DFT results

## cubic Hf₃SnO₈ (space group P4̄3m, no. 215)
HSE06@PBE results
computed smallest direct gap: 5.531 eV

## orthorhombic TaW₃ (space group Ama2, no. 40)
r2SCAN results
volume: 16.7 Å³ per atom

## orthorhombic HZO (HfZrO₄) (space group Cmmm, no. 65)
SevenNet-l3i5+D3(BJ) (machine-learned potential) results
volume: 12.9 Å³ per atom

## trigonal zirconium ditelluride (ZrTe₂) (space group P3̄m1, no. 164), +2% biaxial strain parallel to (0001)
PBE+D3(BJ) results
lowest optical phonon at the zone centre (negative if imaginary): 101.6 cm⁻¹